Calculated properties

Task: estimate the r2SCAN meta-GGA result for HfCuSi$_{2}$ (P4/nmm, #129).
Answer: interband ε2 (3 eV) 15 and interband ε2 (5 eV) 13

Q: What does r2SCAN meta-GGA give for Ca$_{2}$Pt$_{4}$CuSi$_{3}$ (P$\bar{4}$m2, #115)?
A: The interband ε2 (0.5 eV) is 67, the interband ε2 (0.75 eV) is 47, the interband ε2 (1 eV) is 30, the interband ε2 (1.25 eV) is 23, the interband ε2 (1.5 eV) is 21 and the interband ε2 (2 eV) is 12.

Q: What does r2SCAN meta-GGA give for Ca$_{2}$Y$_{3}$S$_{6}$ (C2/m, #12)?
A: The interband ε2 (3 eV) is 0.27 and the interband ε2 (5 eV) is 3.5.

Q: What does r2SCAN meta-GGA give for RhAl$_{8}$ (I4/mmm, #139)?
A: The interband ε2 (3 eV) is 17 and the interband ε2 (5 eV) is 5.9.